Simulation summary

crystal & space group & system & theory & remark & result & lab value \\
\hline
T2-MgAl$_{2}$C$_{2}$ & - & point defect Ag$_{\mathrm{Mg}}$, 1 in 9 & LDA & doubtful & total spin moment per cell 0.978 μB; largest local magnetic moment (spin contribution) 0.159 μB & - \\
InSbSeTe$_{2}$ & Pm & - & r2SCAN & doubtful: it includes the strain energy of another functional's geometry & ΔH$_{f}$ -0.3 eV/atom & - \\
In$_{3}$Ga$_{3}$PAs$_{5}$ & P3m1 & - & HSE03 & - & calculated largest E$_{g}$ near the Fermi energy 0.271 eV; calculated energy separation between the highest filled and lowest empty states 0.271 eV & - \\
Ga$_{2}$SeS & P-3m1 & 2D sheet, 3 layers & GLLB-SC & - & calculated min. direct gap 2.637 eV & - \\
Sn$_{4}$InSb$_{3}$Se$_{10}$ & Pm & - & PBEsol & - & volume 27 Å3/atom & - \\
In2B3AlAs6 & Cm & - & PBEsol & - & volume 19 Å3/atom & - \\
Hf$_{4}$TiSnS$_{12}$ & P-1 & 2D sheet, 2 layers & r²SCAN+D3(BJ) & - & EA 5.9 eV & - \\
SnGeSe$_{2}$ & P2$_{1}$/m & - & rev-vdW-DF2 & - & average electron effective mass 0.21 m₀ & - \\
Mg$_{3}$ZnO$_{4}$ & C2/m & - & MACE-MPA-0+D3(BJ) (machine-learned potential) & - & ΔH$_{f}$ -2.6 eV/atom & - \\
HgCr$_{2}$S$_{4}$ (mercury thiochromite) & I4$_{1}$/amd & - & BLYP & doubtful & near-Fermi-level density of states (DOS, window half-width ≈ 0.4 eV) 0.060 states/eV per atom; spin polarization around the Fermi energy 32.29 % & - \\
(110) zinc-blende gallium monophosphide surface & F-43m & 5.8 Å film & PBE & - & surface energy 0.8 J m⁻² & surface energy = 1.9 J/m² (zinc-blende, (110) face) \\
sinoite (disilicon dinitride oxide) & - & (010) slab, 5.5 Å film & r²SCAN+D3(BJ) & - & EA 3.4 eV & - \\